1. gaseous GaMe2(hfac)⁺, doublet, cation of: (hexafluoroacetylacetonato)dimethylgallium: ωB97X-D3(BJ) ∠O–Ga–O 95 degrees